Q: What does DFT (PBEsol) give for the band of the symmetric N-H stretch of weakly hydrogen-bonded NH2 bonded to Si (5 modes per cell) at the reacting site before the step N-MoF5* + N2H4 → N-MoF4(NHNH2)* + HF (earlier: MoF6 binds at N-H and loses F as HF; one surface proton had also moved) on β-phase Si3N4 (0001) surface with areal densities of 6.0 NH2/nm² and 6.0 NH/nm² (simulation cell of 1.5 nm²)?
A: The mean length of the stretching bonds is 1.023 Å.

Task: estimate the r²SCAN+rVV10 result for the band of the O-H stretch of weakly hydrogen-bonded OH bonded to Si (the highest in wavenumber of 3 such; one mode per cell) at the reacting site after the step O-H* + HfI4 → O-HfI3* + HI on SiO2(101) (α-cristobalite, 4.9 single silanols/nm²) (simulation cell of 1.6 nm²) (remark: the product may have lower forms).
Answer: mean length of the stretching bonds 0.963 Å, Cartesian force constant between the bond's two atoms (along the bond) 49.4 eV/Å² and hydrogen-bond length from H to O 2.49 Å

Task: estimate the r²SCAN+rVV10 result for the band of the Hf-O stretch of OH bonded to Hf (one mode per cell) at the reacting site before the step O-H* + TiCl4 → O-TiCl3* + HCl on hydroxylated m-HfO2(-111) (2.3 terminal OH and 2.3 μ-OH per nm²) (simulation cell of 1.3 nm²).
Answer: mean length of the stretching bonds 2.037 Å and Cartesian force constant between the bond's two atoms (along the bond) 12.6 eV/Å²

Q: What does r²SCAN+rVV10 give for the band of the antisymmetric C-H stretch of CH3 bonded to C (the higher in wavenumber of 2 such; one mode per cell) at the reacting site after the step ZnEt2 → ZnEt* + Et* on Ru(0001), with a quarter layer of O in hcp hollows (2×2) (1.0 nm² cell) (remark: the product may have lower forms)?
A: The mean length of the stretching bonds is 1.091 Å and the Cartesian force constant between the bond's two atoms (along the bond) is 30.5 eV/Å².

Q: What does DFT (PBEsol) give for the band of the antisymmetric C-H stretch of CH3 bonded to C (the higher in wavenumber of 2 such; 4 modes per cell) at the reacting site after the step Si-H* + Ir(acac)3 → Si-Ir(acac)2* + Hacac on Si(100)-(2×1), with one H on each dimer atom (1.2 nm² cell) (remark: the product may have lower forms)?
A: The mean length of the stretching bonds is 1.100 Å.

Task: estimate the r²SCAN+rVV10 result for the band of the In-O stretch of O bonded to Al, Ga and In (mixed with the bend of OH bonded to Al and In; one mode per cell) at the reacting site before the step O-H* + O-AlMe2* → (O)2AlMe* + CH4 (earlier: AlMe3 monomer binds at O-H and loses Me as CH4) on amorphous InGaZnO4 with a surface OH density of 6.9 nm⁻² (simulation cell of 1.2 nm²) (remark: one small patch, and a learned potential made the glass).
Answer: mean length of the stretching bonds 2.122 Å